First-principles data

| compound | symmetry | case | method | result |
|---|---|---|---|---|
| Nb2Mo2S3Se5 | P3m1, #156 | Cr-on-Nb substitution (site 2 of 2), 1 in every 6 substituted | HSE | mean density of states in a window of roughly ±0.4 eV centred on E_F 0.163 states/eV per atom; spin polarization near the Fermi level 9.50 %; M_tot per cell 0.672 μB; highest spin moment of any atom 2.738 μB |
| TiPdGe | P-62m, #189 | Nb-on-Pd substitution, 5.56% Nb doping | r2SCAN+SOC | mean density of states in a window of roughly ±0.4 eV centred on E_F 0.565 states/eV per atom |
| ScHf2Co4Si4 | C2/m, #12 | neutral Hf-on-Co antisite, 33-atom supercell | HSE | mean density of states in a window of roughly ±0.4 eV centred on E_F 0.313 states/eV per atom |
| Zr3O | P6322, #182 | Se-on-O substitution, 1 in every 6 substituted | GGA-PBEsol | mean density of states in a window of roughly ±0.4 eV centred on E_F 0.714 states/eV per atom |
| MoIrSi | Pnma, #62 | As-on-Si substitution, 1 in every 8 substituted | r²SCAN | mean density of states in a window of roughly ±0.4 eV centred on E_F 0.661 states/eV per atom |
| Fe4Co3NiB4 | Amm2 | Ru substituting for Fe (site 2 of 3), 1 in 12 | GGA-PBEsol | mean density of states in a window of roughly ±0.4 eV centred on E_F 0.933 states/eV per atom; spin polarization near the Fermi level -27.46 %; M_tot per cell 26.19 μB; highest spin moment of any atom 1.723 μB |
| Ti3FeAl3Si2 | P31m, #157 | Ni-on-Si substitution, 1 in every 6 substituted | HSE12s | mean density of states in a window of roughly ±0.4 eV centred on E_F 0.371 states/eV per atom |
| BaAuZnIn | R3m | Hg substituting for In, 1 in 8 | AM05 | mean density of states in a window of roughly ±0.4 eV centred on E_F 0.644 states/eV per atom |
| PtIn5 | C2/m, #12 | Hg-on-In substitution (site 3 of 4), 1 in every 20 substituted | GGA-PBEsol | mean density of states in a window of roughly ±0.4 eV centred on E_F 0.281 states/eV per atom |
| Ti4VAl2C3 | R3m, #160 | - | vdW-DF2 | mean density of states in a window of roughly ±0.4 eV centred on E_F 0.433 states/eV per atom |
| Y6Ga2Al | P-62m, #189 | neutral Y vacancy defect (11-fold site), 27-atom supercell | GGA-PBEsol | mean density of states in a window of roughly ±0.4 eV centred on E_F 1.179 states/eV per atom |
| W2IrRhNi8 | P-4m2, #115 | - | GGA-PBEsol | mean density of states in a window of roughly ±0.4 eV centred on E_F 1.039 states/eV per atom; excess enthalpy over a mechanical mixture of F-43m WRhNi4 and F-43m WIrNi4 0.507 meV per atom |